Compound  Symmetry  Case  Method  Remark  Result
Mn₃Cu₄Ge₂  P-62m, no. 189  Si substitutional on Ge, substitution level 1/6  DFT (PBEsol)  -  unit-cell parameter a 6.881 Å; c 2.702 Å; mean dopant-site bond length (CN = 11) 2.528 Å; lattice volume change on a per-atom basis -1.012 %
NaAsS2  C2/c  -  HSE06 hybrid DFT  -  formation enthalpy -0.63 eV atom⁻¹
V2CuAu3  Pm  -  vdW-DF2  doubtful: it includes the strain energy of another functional's geometry  enthalpy of mixing ΔH_mix from the Cmcm end members VAu₂ and VCu₂ 23.88 meV atom⁻¹
Hf₃Mn₂Ir  P4/mmm, no. 123  Co substitutional on Mn, substitution level 1/8  r2SCAN meta-GGA  -  average DOS within approximately ±0.4 eV of the Fermi level 0.625 states/eV per atom; spin polarization ratio near the Fermi energy -29.39 %; net μ_spin per cell 0.526 Bohr magnetons; largest on-site spin moment 1.111 Bohr magnetons